tetragonal Sr₂CaHf₂O₇ (space group I4mm), at 1.5 GPa by GGA-PBE → calculated Eg (direct) 3.877 eV
HfCo3B2 (space group P6/mmm) by r²SCAN → E_form -0.50 eV atom⁻¹
orthorhombic GdPd₂Ga (space group Pnma) by PBE+U → net magnetization 1.81 μB/atom
GeBi₂Te₄, sheet, +1.6% uniaxial strain in its plane, at right angles to a shortest lattice vector by PW91 → conduction band minimum below the vacuum level 4.12 eV
orthorhombic Sr₂ZrTiO₆ (space group Pmm2) by MACE-MPA-0 (machine-learned potential) → E_form -3.31 eV atom⁻¹
monoclinic Ni₄AuAgSn₄ (space group Pm) by r²SCAN → N(E) within ~0.2 eV of EF 0.324 states/eV per atom
rhombohedral ZnHfP₂ (space group R3m) by GGA-PBE → ε(0) 15.9
Cu2SSe (space group P3m1) by LDA → N(E) within ~0.2 eV of EF 0.798 states/eV per atom, Fermi velocity averaged over the Fermi surface 4.134 10⁵ m/s
trigonal AgCu₆In₅ (space group P3m1) by r²SCAN → a-axis length 3.086 Å, lattice parameter c 25.78 Å, mass density 8.303 g cm⁻³, avg. NN distance rNN 2.621 Å, shortest Ag nearest-neighbour distance 2.667 Å, maximum first-shell bond length around silver 3.086 Å
tetragonal SrRu₂PbO₆ (space group P4/mmm), at 2 GPa by GGA-PBE → volume per atom 12.3 A^3/atom
Ag2MnN2 (space group P-3m1) by AM05 → calculated band gap Eg 0.00 eV
orthorhombic BaCoSO (space group Cmcm), -1% biaxial strain in the (100) plane by GGA-PBE → volume per atom 19.1 A^3/atom